Relaxed structures from a DFT study of Ta at the coincidence interface of Cu(111) with Ti(0001)

They can include metastable forms and reference structures, such as a clean host or a free molecule. Learned potentials proposed many of the starting structures, and made any amorphous part.

A slab (Cu83TaTi36, net moment 9.8 μB), relaxed in r2SCAN with the first 21 atoms held:
120
Lattice="7.5846 4.379 0 -7.5846 4.379 0 0 0 34.55" pbc="T T F"
Ti -0.796 1.485 13.37
Ti -3.325 2.944 13.371
Ti 1.732 2.944 13.371
Ti -5.853 4.404 13.387
Ti -0.796 4.404 13.387
Ti 4.26 4.404 13.387
Ti -3.324 5.863 13.37
Ti 1.732 5.863 13.37
Ti -0.796 7.323 13.371
Cu -2.06 2.221 15.617
Cu 0.474 2.211 15.617
Cu 2.997 2.221 15.617
Cu -3.33 4.401 15.617
Cu 1.726 4.401 15.617
Cu 6.783 4.401 15.617
Cu -2.054 6.59 15.617
Cu 0.468 6.6 15.617
Cu 3.002 6.59 15.617
Cu -5.853 4.404 15.825
Cu -0.796 4.404 15.825
Cu 4.26 4.404 15.825
Ti -2.479 1.487 6.496
Ti -5.008 2.94 6.493
Ti 0.049 2.94 6.492
Ti -7.54 4.403 6.496
Ti -2.484 4.403 6.496
Ti 2.572 4.403 6.497
Ti -5.008 5.865 6.496
Ti 0.049 5.865 6.496
Ti -2.479 7.319 6.492
Ti -0.794 1.485 8.696
Ti -3.326 2.943 8.696
Ti 1.731 2.942 8.696
Ti -5.851 4.401 8.691
Ti -0.794 4.401 8.691
Ti 4.263 4.402 8.691
Ti -3.323 5.864 8.697
Ti 1.734 5.864 8.697
Ti -0.797 7.322 8.696
Ti -2.49 1.468 11.146
Ti -5.018 2.96 11.146
Ti 0.038 2.96 11.145
Ti 5.095 2.96 11.146
Ti -7.519 4.403 11.146
Ti -2.463 4.403 11.145
Ti 2.593 4.402 11.146
Ti -5.02 5.847 11.146
Ti 0.037 5.847 11.146
Cu -0.792 1.486 17.742
Cu -3.321 5.864 17.744
Cu 1.735 5.866 17.744
Cu 1.734 1.506 17.782
Cu -4.569 3.666 17.786
Cu -2.073 3.666 17.785
Cu 0.487 3.664 17.782
Cu 2.981 3.666 17.784
Cu 5.542 3.665 17.785
Cu -0.792 5.884 17.786
Cu 4.263 5.884 17.786
Cu 0.454 8.046 17.785
Cu 0.47 0.76 19.836
Cu -0.791 2.943 19.836
Cu 4.263 2.944 19.836
Cu -4.585 5.139 19.834
Cu -2.058 5.136 19.835
Cu 0.474 5.134 19.834
Cu 2.997 5.136 19.836
Cu 5.533 5.139 19.835
Cu 1.736 7.323 19.835
Cu -3.319 2.946 19.853
Cu 1.735 2.946 19.853
Cu -0.792 7.327 19.853
Cu -2.055 2.22 21.908
Cu 0.472 2.217 21.905
Cu 3.003 2.219 21.908
Cu -5.849 4.404 21.903
Cu -3.326 4.412 21.902
Cu -0.794 4.406 21.903
Cu 1.739 4.408 21.908
Cu 4.271 4.41 21.898
Cu 6.795 4.406 21.908
Cu -2.057 6.595 21.905
Cu 0.474 6.588 21.902
Cu 3 6.596 21.905
Cu -0.792 1.487 23.962
Cu 1.741 1.486 23.961
Cu -4.587 3.679 23.975
Cu -2.065 3.685 23.968
Cu 0.474 3.681 23.961
Cu 3.014 3.685 23.966
Cu 5.535 3.679 23.974
Cu -3.322 5.872 23.977
Cu -0.792 5.863 23.975
Cu 1.74 5.861 23.977
Cu 4.27 5.871 23.974
Cu 0.475 8.044 23.968
Cu 0.475 0.753 26.019
Cu -3.327 2.959 26.04
Cu -0.795 2.952 26.019
Cu 1.747 2.953 26.019
Cu 4.279 2.959 26.039
Cu -4.591 5.144 26.04
Cu -2.066 5.143 26.038
Cu 0.475 5.127 26.04
Cu 3.018 5.144 26.039
Cu 5.541 5.144 26.041
Cu -0.786 7.314 26.04
Cu 1.736 7.314 26.038
Cu -2.1 2.221 28.115
Cu 3.05 2.222 28.113
Cu -5.825 4.366 28.111
Cu -3.321 4.41 28.108
Cu -0.816 4.447 28.111
Cu 1.765 4.448 28.113
Cu 4.27 4.41 28.11
Cu 6.774 4.367 28.115
Cu -2.054 6.598 28.102
Cu 0.475 6.594 28.108
Cu 3.003 6.598 28.102
Ta 0.475 2.219 28.163

A slab (Cu84TaTi36, net moment 8 μB), relaxed in r2SCAN with the first 21 atoms held:
121
Lattice="7.5846 4.379 0 -7.5846 4.379 0 0 0 34.55" pbc="T T F"
Ti -0.796 1.485 13.37
Ti -3.325 2.944 13.371
Ti 1.732 2.944 13.371
Ti -5.853 4.404 13.387
Ti -0.796 4.404 13.387
Ti 4.26 4.404 13.387
Ti -3.324 5.863 13.37
Ti 1.732 5.863 13.37
Ti -0.796 7.323 13.371
Cu -2.06 2.221 15.617
Cu 0.474 2.211 15.617
Cu 2.997 2.221 15.617
Cu -3.33 4.401 15.617
Cu 1.726 4.401 15.617
Cu 6.783 4.401 15.617
Cu -2.054 6.59 15.617
Cu 0.468 6.6 15.617
Cu 3.002 6.59 15.617
Cu -5.853 4.404 15.825
Cu -0.796 4.404 15.825
Cu 4.26 4.404 15.825
Ta 1.698 4.785 4.716
Ti -2.5 1.477 6.404
Ti 2.566 1.562 6.417
Ti 5.101 2.947 6.403
Ti 0.133 3.023 6.353
Ti 2.513 7.166 6.391
Ti 0.042 0.048 6.529
Ti -2.51 4.403 6.532
Ti 0.104 5.843 6.516
Ti 2.603 4.401 6.905
Ti -5.764 4.383 8.639
Ti -0.821 1.568 8.651
Ti -3.385 2.863 8.663
Ti -0.75 4.381 8.7
Ti -3.352 5.944 8.667
Ti -0.825 7.289 8.7
Ti 1.659 2.82 8.803
Ti 4.43 4.398 8.775
Ti 1.681 5.965 8.879
Ti -2.488 1.474 11.147
Ti -7.515 4.405 11.106
Ti -2.468 4.394 11.126
Ti 2.614 4.383 11.105
Ti -5.01 2.979 11.158
Ti 0.03 2.968 11.152
Ti 5.104 2.953 11.156
Ti -5.016 5.834 11.157
Ti 0.012 5.845 11.167
Cu -0.792 1.486 17.744
Cu -3.32 5.865 17.744
Cu 1.736 5.865 17.744
Cu 1.736 1.505 17.785
Cu -4.569 3.666 17.784
Cu -2.073 3.666 17.786
Cu 0.488 3.666 17.784
Cu 2.983 3.666 17.786
Cu 5.544 3.666 17.784
Cu -0.793 5.884 17.784
Cu 4.264 5.884 17.785
Cu 0.455 8.045 17.786
Cu 0.47 0.758 19.836
Cu -0.792 2.943 19.835
Cu 4.264 2.943 19.835
Cu -4.583 5.137 19.835
Cu -2.058 5.137 19.836
Cu 0.474 5.137 19.836
Cu 2.998 5.137 19.836
Cu 5.53 5.137 19.835
Cu 1.736 7.322 19.835
Cu -3.321 2.946 19.853
Cu 1.736 2.946 19.853
Cu -0.793 7.325 19.853
Cu -2.056 2.215 21.907
Cu 0.47 2.215 21.906
Cu 3.001 2.215 21.907
Cu -5.849 4.405 21.902
Cu -3.321 4.407 21.907
Cu -0.793 4.405 21.902
Cu 1.735 4.407 21.907
Cu 4.263 4.405 21.902
Cu 6.791 4.407 21.907
Cu -2.058 6.594 21.906
Cu 0.472 6.594 21.907
Cu 2.998 6.594 21.906
Cu -0.79 1.488 23.972
Cu 1.738 1.487 23.97
Cu -4.583 3.677 23.97
Cu -2.054 3.677 23.971
Cu 0.474 3.677 23.971
Cu 3.002 3.677 23.97
Cu 5.53 3.677 23.971
Cu -3.318 5.867 23.972
Cu -0.79 5.866 23.97
Cu 1.738 5.867 23.972
Cu 4.266 5.866 23.971
Cu 0.474 8.056 23.97
Cu 0.477 0.759 26.03
Cu -3.316 2.949 26.03
Cu -0.787 2.949 26.03
Cu 1.741 2.949 26.03
Cu 4.269 2.949 26.03
Cu -4.579 5.138 26.03
Cu -2.051 5.138 26.03
Cu 0.477 5.138 26.03
Cu 3.005 5.138 26.03
Cu 5.533 5.138 26.03
Cu -0.787 7.328 26.03
Cu 1.741 7.328 26.03
Cu -2.052 2.219 28.072
Cu 0.477 2.219 28.072
Cu 3.005 2.219 28.072
Cu -5.844 4.408 28.072
Cu -3.316 4.408 28.072
Cu -0.787 4.409 28.072
Cu 1.741 4.409 28.072
Cu 4.269 4.408 28.072
Cu 6.797 4.409 28.072
Cu -2.052 6.598 28.072
Cu 0.477 6.598 28.072
Cu 3.005 6.598 28.072

A slab (Cu84TaTi36, net moment 8 μB), relaxed in r2SCAN with the first 21 atoms held:
121
Lattice="7.5846 4.379 0 -7.5846 4.379 0 0 0 34.55" pbc="T T F"
Ti -0.796 1.485 13.37
Ti -3.325 2.944 13.371
Ti 1.732 2.944 13.371
Ti -5.853 4.404 13.387
Ti -0.796 4.404 13.387
Ti 4.26 4.404 13.387
Ti -3.324 5.863 13.37
Ti 1.732 5.863 13.37
Ti -0.796 7.323 13.371
Cu -2.06 2.221 15.617
Cu 0.474 2.211 15.617
Cu 2.997 2.221 15.617
Cu -3.33 4.401 15.617
Cu 1.726 4.401 15.617
Cu 6.783 4.401 15.617
Cu -2.054 6.59 15.617
Cu 0.468 6.6 15.617
Cu 3.002 6.59 15.617
Cu -5.853 4.404 15.825
Cu -0.796 4.404 15.825
Cu 4.26 4.404 15.825
Ta 1.694 4.04 4.717
Ti -2.483 1.479 6.4
Ti 2.512 1.643 6.389
Ti 5.086 2.951 6.406
Ti 0.131 5.786 6.356
Ti 2.564 7.239 6.415
Ti 0.104 2.968 6.516
Ti -7.541 4.381 6.529
Ti -2.51 4.403 6.532
Ti 2.602 4.406 6.906
Ti -5.762 4.422 8.637
Ti -0.825 1.519 8.698
Ti -3.353 2.861 8.665
Ti -0.751 4.425 8.701
Ti -3.384 5.944 8.663
Ti -0.82 7.241 8.653
Ti 4.43 4.408 8.775
Ti 1.658 5.986 8.806
Ti 1.681 2.84 8.877
Ti 5.098 2.953 11.147
Ti -7.514 4.4 11.105
Ti -2.469 4.407 11.125
Ti 2.614 4.418 11.106
Ti -2.482 1.473 11.155
Ti -5.015 2.972 11.156
Ti 0.014 2.961 11.167
Ti -5.011 5.827 11.158
Ti 0.028 5.838 11.153
Cu -0.792 1.486 17.743
Cu -3.321 5.865 17.743
Cu 1.736 5.865 17.744
Cu 1.736 1.505 17.785
Cu -4.569 3.666 17.784
Cu -2.073 3.666 17.786
Cu 0.487 3.666 17.785
Cu 2.983 3.666 17.786
Cu 5.544 3.666 17.784
Cu -0.793 5.884 17.785
Cu 4.264 5.884 17.785
Cu 0.455 8.045 17.786
Cu 0.47 0.758 19.836
Cu -0.792 2.943 19.835
Cu 4.264 2.943 19.835
Cu -4.583 5.137 19.836
Cu -2.058 5.137 19.836
Cu 0.474 5.137 19.836
Cu 2.998 5.137 19.836
Cu 5.53 5.137 19.835
Cu 1.736 7.322 19.835
Cu -3.321 2.946 19.853
Cu 1.736 2.946 19.854
Cu -0.793 7.325 19.854
Cu -2.056 2.215 21.907
Cu 0.47 2.215 21.906
Cu 3 2.215 21.907
Cu -5.849 4.405 21.902
Cu -3.321 4.407 21.907
Cu -0.793 4.405 21.902
Cu 1.735 4.407 21.907
Cu 4.263 4.405 21.902
Cu 6.791 4.407 21.907
Cu -2.058 6.594 21.906
Cu 0.472 6.594 21.907
Cu 2.998 6.594 21.906
Cu -0.79 1.488 23.973
Cu 1.738 1.487 23.971
Cu -4.583 3.677 23.971
Cu -2.054 3.677 23.971
Cu 0.474 3.677 23.971
Cu 3.002 3.677 23.971
Cu 5.53 3.677 23.971
Cu -3.318 5.867 23.973
Cu -0.79 5.866 23.971
Cu 1.738 5.867 23.973
Cu 4.266 5.866 23.971
Cu 0.474 8.056 23.971
Cu 0.477 0.759 26.03
Cu -3.316 2.949 26.03
Cu -0.787 2.949 26.03
Cu 1.741 2.949 26.03
Cu 4.269 2.949 26.03
Cu -4.579 5.138 26.03
Cu -2.051 5.138 26.03
Cu 0.477 5.138 26.03
Cu 3.005 5.138 26.03
Cu 5.533 5.138 26.03
Cu -0.787 7.328 26.03
Cu 1.741 7.328 26.03
Cu -2.052 2.219 28.072
Cu 0.477 2.219 28.072
Cu 3.005 2.219 28.072
Cu -5.844 4.408 28.072
Cu -3.316 4.409 28.072
Cu -0.787 4.409 28.072
Cu 1.741 4.409 28.072
Cu 4.269 4.408 28.072
Cu 6.797 4.409 28.072
Cu -2.052 6.598 28.072
Cu 0.477 6.598 28.072
Cu 3.005 6.598 28.072

A slab (Cu84TaTi36, net moment 8 μB), relaxed in r2SCAN with the first 21 atoms held:
121
Lattice="7.5846 4.379 0 -7.5846 4.379 0 0 0 34.55" pbc="T T F"
Ti -0.796 1.485 13.37
Ti -3.325 2.944 13.371
Ti 1.732 2.944 13.371
Ti -5.853 4.404 13.387
Ti -0.796 4.404 13.387
Ti 4.26 4.404 13.387
Ti -3.324 5.863 13.37
Ti 1.732 5.863 13.37
Ti -0.796 7.323 13.371
Cu -2.06 2.221 15.617
Cu 0.474 2.211 15.617
Cu 2.997 2.221 15.617
Cu -3.33 4.401 15.617
Cu 1.726 4.401 15.617
Cu 6.783 4.401 15.617
Cu -2.054 6.59 15.617
Cu 0.468 6.6 15.617
Cu 3.002 6.59 15.617
Cu -5.853 4.404 15.825
Cu -0.796 4.404 15.825
Cu 4.26 4.404 15.825
Ta 3.327 2.058 4.718
Ti 0.124 2.911 6.415
Ti -5.007 2.962 6.405
Ti 2.599 4.29 6.356
Ti -7.533 4.402 6.401
Ti -2.588 4.536 6.39
Ti -2.467 1.509 6.531
Ti 0.068 5.855 6.529
Ti -2.532 7.284 6.515
Ti -5.026 5.839 6.908
Ti -0.857 4.334 8.637
Ti -0.71 1.468 8.666
Ti -3.364 3.036 8.663
Ti 4.22 4.374 8.7
Ti 1.816 5.843 8.652
Ti -0.812 7.365 8.698
Ti 1.664 3.069 8.806
Ti -5.941 4.258 8.776
Ti -3.208 5.855 8.879
Ti -2.493 1.476 11.126
Ti -5.014 2.953 11.147
Ti -5.044 5.837 11.106
Ti 0.037 5.841 11.105
Ti 0.027 2.963 11.156
Ti 5.106 2.982 11.168
Ti -7.528 4.397 11.156
Ti -2.449 4.386 11.158
Ti 2.606 4.405 11.153
Cu -0.792 1.487 17.744
Cu -3.32 5.866 17.744
Cu 1.736 5.865 17.744
Cu 1.736 1.506 17.784
Cu -4.569 3.666 17.784
Cu -2.073 3.666 17.786
Cu 0.487 3.666 17.785
Cu 2.983 3.666 17.786
Cu 5.544 3.666 17.784
Cu -0.793 5.884 17.785
Cu 4.264 5.885 17.784
Cu 0.455 8.045 17.786
Cu 0.47 0.758 19.836
Cu -0.792 2.943 19.836
Cu 4.264 2.943 19.836
Cu -4.583 5.137 19.836
Cu -2.058 5.137 19.836
Cu 0.474 5.137 19.836
Cu 2.998 5.137 19.836
Cu 5.53 5.137 19.835
Cu 1.736 7.322 19.836
Cu -3.321 2.947 19.853
Cu 1.735 2.947 19.853
Cu -0.793 7.326 19.853
Cu -2.056 2.215 21.907
Cu 0.47 2.216 21.907
Cu 3 2.215 21.907
Cu -5.849 4.405 21.902
Cu -3.321 4.407 21.907
Cu -0.793 4.405 21.902
Cu 1.735 4.407 21.907
Cu 4.263 4.405 21.902
Cu 6.791 4.407 21.907
Cu -2.058 6.594 21.907
Cu 0.472 6.594 21.907
Cu 2.998 6.594 21.907
Cu -0.79 1.488 23.973
Cu 1.738 1.488 23.971
Cu -4.583 3.678 23.971
Cu -2.054 3.677 23.971
Cu 0.474 3.678 23.971
Cu 3.002 3.677 23.971
Cu 5.53 3.678 23.971
Cu -3.318 5.867 23.973
Cu -0.79 5.867 23.971
Cu 1.738 5.867 23.973
Cu 4.266 5.867 23.971
Cu 0.474 8.056 23.971
Cu 0.477 0.76 26.03
Cu -3.316 2.949 26.03
Cu -0.787 2.949 26.03
Cu 1.741 2.949 26.03
Cu 4.269 2.949 26.03
Cu -4.58 5.139 26.03
Cu -2.051 5.139 26.03
Cu 0.477 5.139 26.03
Cu 3.005 5.139 26.03
Cu 5.533 5.139 26.03
Cu -0.787 7.328 26.03
Cu 1.741 7.328 26.03
Cu -2.052 2.219 28.072
Cu 0.477 2.219 28.073
Cu 3.005 2.219 28.072
Cu -5.844 4.409 28.072
Cu -3.316 4.409 28.072
Cu -0.787 4.409 28.072
Cu 1.741 4.409 28.072
Cu 4.269 4.409 28.072
Cu 6.797 4.409 28.073
Cu -2.052 6.598 28.073
Cu 0.477 6.598 28.072
Cu 3.005 6.598 28.073
